DFT results

Task: estimate the PBEsol result for randomly distributed substitutional S on C sites in TaC (tantalum(IV) carbide) [Fm-3m, #225] (12.0 defects per 100 lattice sites, i.e. 24% of the C sublattice).
Answer: typical nearest-neighbour S–S separation 3.00 Å, typical dNN(S→C) 3.12 Å, typical dNN(S→Ta) 2.40 Å, typical nearest-neighbour C–C separation 3.14 Å, typical dNN(C→Ta) 2.12 Å and typical nearest-neighbour Ta–Ta separation 2.92 Å